Q: What does r2SCAN meta-GGA give for HfTi2Mo [Immm]?
A: The frequency of the lowest Γ-point optical mode (negative values denote imaginary frequencies) is 104.8 cm⁻¹.

Task: estimate the HSEsol result for MgLaAg2Al [I-4m2] (on the lattice of MgLaCu2Al).
Answer: frequency of the lowest Γ-point optical mode (negative values denote imaginary frequencies) 96.32 cm⁻¹

Q: What does r2SCAN meta-GGA give for Cs4ZnP2 [R-3m]?
A: The frequency of the lowest Γ-point optical mode (negative values denote imaginary frequencies) is 32.62 cm⁻¹, the direction-averaged optical dielectric constant is 4.609 and the static refractive index n(0) averaged over directions is 2.147.

Q: What does DFT (PBEsol) give for LuTi2Mn3 [P4/mmm]?
A: The frequency of the lowest Γ-point optical mode (negative values denote imaginary frequencies) is 75.26 cm⁻¹.

Q: What does r2SCAN meta-GGA give for BSi2P [I-42d]?
A: The frequency of the lowest Γ-point optical mode (negative values denote imaginary frequencies) is 218.4 cm⁻¹, the isotropic average of the lattice thermal conductivity tensor at 300 K is 162.5 W/(m·K), the lattice thermal conductivity perpendicular to the c axis at 300 K is 161.0 W/(m·K), the c-axis lattice thermal conductivity at 300 K is 165.5 W/(m·K) and the orientation-averaged phonon thermal conductivity at 300 K for isotopically pure material is 173.2 W/(m·K).

Q: What does PBEsol+D3(BJ)-ATM give for CaCdPH [P63mc]?
A: The frequency of the lowest Γ-point optical mode (negative values denote imaginary frequencies) is 72.78 cm⁻¹, the direction-averaged optical dielectric constant is 8.925 and the static refractive index n(0) averaged over directions is 2.987.

Task: estimate the PET-OMAD-S (machine-learned potential) result for D0a NbNi3 (+1% uniaxial strain along [010]).
Answer: frequency of the lowest Γ-point optical mode (negative values denote imaginary frequencies) 143.5 cm⁻¹

Task: estimate the BLYP result for HfSeH2 [R3m] (-2.25% biaxial strain in the (0001) plane).
Answer: frequency of the lowest Γ-point optical mode (negative values denote imaginary frequencies) 162.1 cm⁻¹

Q: What does DFT (PBEsol) give for InAl3Sb4 [P3m1]?
A: The frequency of the lowest Γ-point optical mode (negative values denote imaginary frequencies) is 31.19 cm⁻¹, the isotropic average of the lattice thermal conductivity tensor at 300 K is 12.52 W/(m·K), the lattice thermal conductivity perpendicular to the c axis at 300 K is 14.47 W/(m·K), the c-axis lattice thermal conductivity at 300 K is 8.614 W/(m·K) and the orientation-averaged phonon thermal conductivity at 300 K for isotopically pure material is 12.66 W/(m·K).

Task: estimate the r2SCAN meta-GGA result for CaMgAu2Sn [I-4m2] (on the lattice of SrMgAu2Sn).
Answer: frequency of the lowest Γ-point optical mode (negative values denote imaginary frequencies) 43.39 cm⁻¹

Task: estimate the r2SCAN meta-GGA result for Mg3Cu2Pb [P4/mmm].
Answer: frequency of the lowest Γ-point optical mode (negative values denote imaginary frequencies) 44.49 cm⁻¹

Q: What does PET-MAD-S 1.6+D3(BJ) (machine-learned potential) give for ZnSnCl6 [R-3]?
A: The frequency of the lowest Γ-point optical mode (negative values denote imaginary frequencies) is 68.37 cm⁻¹.

Q: What does DFT (PBEsol) give for SrZnO2 [Pnma]?
A: The frequency of the lowest Γ-point optical mode (negative values denote imaginary frequencies) is 42.15 cm⁻¹, the direction-averaged optical dielectric constant is 4.317 and the static refractive index n(0) averaged over directions is 2.078.

Task: estimate the MACE-MPA-0 (machine-learned potential) result for RuCoPbO6 [P312] (at 2 GPa).
Answer: frequency of the lowest Γ-point optical mode (negative values denote imaginary frequencies) 67.77 cm⁻¹

Q: What does DFT (PBEsol) give for Y2TiNbGe2 [P-4m2]?
A: The frequency of the lowest Γ-point optical mode (negative values denote imaginary frequencies) is 109.4 cm⁻¹.

Q: What does DFT (PBEsol) give for CdInNO [Pmc21]?
A: The frequency of the lowest Γ-point optical mode (negative values denote imaginary frequencies) is 56.53 cm⁻¹.

Task: estimate the PET-OMat-S (machine-learned potential) result for CoAgSn2 [P-3m1].
Answer: frequency of the lowest Γ-point optical mode (negative values denote imaginary frequencies) 95.23 cm⁻¹

Task: estimate the PET-OMat-S (machine-learned potential) result for CaLaPt4 [Immm].
Answer: frequency of the lowest Γ-point optical mode (negative values denote imaginary frequencies) 28.39 cm⁻¹

Q: What does DFT (PBEsol) give for ZrCuGeSi [P4/nmm]?
A: The frequency of the lowest Γ-point optical mode (negative values denote imaginary frequencies) is 102.8 cm⁻¹, the phonon resistivity ρph perpendicular to c at T = 300 K is 17.62 uOhm cm, the 300 K lattice-scattering resistivity along c is 30.78 uOhm cm, the electron-phonon mass enhancement parameter λ is 0.414 and the electron MFP at 300 K is 7.681 nm.

Task: estimate the PET-OMat-S (machine-learned potential) result for V5Mo2 [R-3m].
Answer: frequency of the lowest Γ-point optical mode (negative values denote imaginary frequencies) 159.8 cm⁻¹

Task: estimate the r2SCAN meta-GGA result for Co2C [Pnnm] (+2.4% uniaxial strain along [100]).
Answer: frequency of the lowest Γ-point optical mode (negative values denote imaginary frequencies) 129.6 cm⁻¹

Task: estimate the PET-OMat-S (machine-learned potential) result for NaLaTe2 [R-3m].
Answer: frequency of the lowest Γ-point optical mode (negative values denote imaginary frequencies) 84.19 cm⁻¹, isotropic average of the lattice thermal conductivity tensor at 300 K 1.455 W/(m·K), lattice thermal conductivity perpendicular to the c axis at 300 K 1.809 W/(m·K), c-axis lattice thermal conductivity at 300 K 0.748 W/(m·K) and orientation-averaged phonon thermal conductivity at 300 K for isotopically pure material 1.467 W/(m·K)

Q: What does PET-OMat-S (machine-learned potential) give for ZrHf2W [P4/mmm]?
A: The frequency of the lowest Γ-point optical mode (negative values denote imaginary frequencies) is 78.19 cm⁻¹.

Task: estimate the DFT (PBEsol) result for HfPb2GeO8 [Pmmm].
Answer: frequency of the lowest Γ-point optical mode (negative values denote imaginary frequencies) 50.24 cm⁻¹